Computed values

Calculations on Ca<sub>2</sub>VO<sub>4</sub> [P2<sub>1</sub>/c] with r2SCAN+U (remark: the magnetic order is undecided) yield a maximum on-site magnetic moment of 0.69 Bohr magnetons, a net magnetization of 0.13 T and an energy gain of the FM state over the most stable alternative spin configuration of 0.0 meV per magnetic atom.
With r2SCAN+U+rVV10, we obtain for Li<sub>4</sub>Fe<sub>3</sub>GaO<sub>8</sub> [R-3m] a maximum on-site magnetic moment of 4.00 Bohr magnetons, a net magnetization of 0.00 T and an energy gain of the FM state over the most stable alternative spin configuration of -3 meV per magnetic atom.
Calculations on VFe<sub>14</sub>Al [Cmmm] with r2SCAN meta-GGA yield a maximum on-site magnetic moment of 2.83 Bohr magnetons, a net magnetization of 2.06 T and a modulus of the electron spin polarization P(E<sub>F</sub>) of 23 %.
With r2SCAN meta-GGA, we obtain for EuSi [Cmcm] a maximum on-site magnetic moment of 6.82 Bohr magnetons, a net magnetization of 1.67 T, a modulus of the electron spin polarization P(E<sub>F</sub>) of 77 % and an energy gain of the FM state over the most stable alternative spin configuration of 15 meV per magnetic atom.
Calculations on CrBe15Si16As32 [I-4] with r2SCAN meta-GGA yield a maximum on-site magnetic moment of 3.25 Bohr magnetons, a net magnetization of 0.04 T and an energy gain of the FM state over the most stable alternative spin configuration of 3 meV per magnetic atom.
Calculations on Gd<sub>3</sub>FeO<sub>6</sub> [Cmc2<sub>1</sub>] with r2SCAN+U (remark: the magnetic order is undecided) yield a maximum on-site magnetic moment of 6.86 Bohr magnetons, a net magnetization of 0.75 T and an energy gain of the FM state over the most stable alternative spin configuration of -13 meV per magnetic atom.
Calculations on spinel MnRh<sub>2</sub>O<sub>4</sub> with r2SCAN+U+rVV10 yield a maximum on-site magnetic moment of 4.02 Bohr magnetons, a net magnetization of 0.00 T and an energy gain of the FM state over the most stable alternative spin configuration of -11 meV per magnetic atom.
Calculations on Zr12Sn3VO32 [I-42m] with r2SCAN meta-GGA (remark: the magnetic order is undecided) yield a maximum on-site magnetic moment of 0.76 Bohr magnetons, a net magnetization of 0.02 T and an energy gain of the FM state over the most stable alternative spin configuration of 0.0 meV per magnetic atom.
With r2SCAN meta-GGA, we obtain for Na<sub>6</sub>TlSr<sub>18</sub>Ru<sub>5</sub>O<sub>36</sub> [P-3] (remark: the magnetic order is undecided) a maximum on-site magnetic moment of 1.57 Bohr magnetons, a net magnetization of 0.06 T and an energy gain of the FM state over the most stable alternative spin configuration of -6 meV per magnetic atom.
With HSE06 hybrid DFT, we obtain for FeIrO<sub>4</sub> [I4<sub>1</sub>md] a maximum on-site magnetic moment of 3.96 Bohr magnetons and a net magnetization of 0.00 T.
With r2SCAN meta-GGA, we obtain for Y7Al24WO48 [C2] (remark: the magnetic order is undecided) a maximum on-site magnetic moment of 1.47 Bohr magnetons, a net magnetization of 0.04 T and an energy gain of the FM state over the most stable alternative spin configuration of 0.0 meV per magnetic atom.
Calculations on Sc15MnC8 [P3m1, #156] with r2SCAN meta-GGA yield a maximum on-site magnetic moment of 3.47 Bohr magnetons, a net magnetization of 0.10 T, a modulus of the electron spin polarization P(E<sub>F</sub>) of 45 % and an energy gain of the FM state over the most stable alternative spin configuration of 21 meV per magnetic atom.
With r2SCAN+U, we obtain for Na<sub>32</sub>Mn<sub>7</sub>NbO<sub>32</sub> [P1] (remark: the magnetic order is undecided) a maximum on-site magnetic moment of 3.12 Bohr magnetons, a net magnetization of 0.26 T and an energy gain of the FM state over the most stable alternative spin configuration of 1 meV per magnetic atom.
With r2SCAN meta-GGA, we obtain for YZrGe [I4/mmm] a maximum on-site magnetic moment of 0.19 Bohr magnetons, a net magnetization of 0.12 T, a modulus of the electron spin polarization P(E<sub>F</sub>) of 4 % and an energy gain of the FM state over the most stable alternative spin configuration of 6 meV per magnetic atom.
Calculations on MnW<sub>17</sub>Se<sub>36</sub> [Amm2] with HSE06+D3 (remark: the magnetic order is undecided) yield a maximum on-site magnetic moment of 3.00 Bohr magnetons and a net magnetization of 0.01 T.
Calculations on Rb<sub>3</sub>PdNb<sub>4</sub>(PO<sub>4</sub>)<sub>8</sub> [P1] with DFT (PBEsol) (remark: the magnetic order is undecided) yield a maximum on-site magnetic moment of 0.66 Bohr magnetons, a net magnetization of 0.02 T and an energy gain of the FM state over the most stable alternative spin configuration of 0.0 meV per magnetic atom.
Calculations on RhHf7(P2O7)8 [P1] with r2SCAN meta-GGA (remark: the magnetic order is undecided) yield a maximum on-site magnetic moment of 0.51 Bohr magnetons, a net magnetization of 0.01 T and an energy gain of the FM state over the most stable alternative spin configuration of 0.0 meV per magnetic atom.
With r2SCAN+U, we obtain for MgFe<sub>2</sub>PdO<sub>6</sub> [R3] a maximum on-site magnetic moment of 3.92 Bohr magnetons, a net magnetization of 0.00 T and an energy gain of the FM state over the most stable alternative spin configuration of -19 meV per magnetic atom.
Calculations on Fe<sub>2</sub>Al<sub>3</sub> [I4/mmm] with OFR2 (remark: the magnetic order is undecided) yield a maximum on-site magnetic moment of 0.09 Bohr magnetons, a net magnetization of 0.03 T, a modulus of the electron spin polarization P(E<sub>F</sub>) of 37 % and an energy gain of the FM state over the most stable alternative spin configuration of 0.0 meV per magnetic atom.
With r2SCAN meta-GGA, we obtain for Ir<sub>8</sub>As<sub>23</sub>Se [Pm] a maximum on-site magnetic moment of 0.20 Bohr magnetons, a net magnetization of 0.00 T and an energy gain of the FM state over the most stable alternative spin configuration of -5 meV per magnetic atom.
Calculations on PbNiF<sub>6</sub> [R-3] with HSE06 hybrid DFT yield a maximum on-site magnetic moment of 1.76 Bohr magnetons, a net magnetization of 0.00 T and an energy gain of the FM state over the most stable alternative spin configuration of -4 meV per magnetic atom.
Calculations on Y<sub>7</sub>Cu<sub>16</sub>RhO<sub>32</sub> [C2] with r2SCAN+U yield a maximum on-site magnetic moment of 0.62 Bohr magnetons, a net magnetization of 0.16 T and an energy gain of the FM state over the most stable alternative spin configuration of 3 meV per magnetic atom.
With r2SCAN meta-GGA, we obtain for Sc4In2C [I4/mmm] (remark: the magnetic order is undecided) a maximum on-site magnetic moment of 0.04 Bohr magnetons, a net magnetization of 0.03 T and a modulus of the electron spin polarization P(E<sub>F</sub>) of 36 %.
Calculations on Ti<sub>6</sub>VGa<sub>5</sub> [P2/m] with r2SCAN meta-GGA yield a maximum on-site magnetic moment of 1.78 Bohr magnetons, a net magnetization of 0.00 T, a modulus of the electron spin polarization P(E<sub>F</sub>) of 0.00 % and an energy gain of the FM state over the most stable alternative spin configuration of -52 meV per magnetic atom.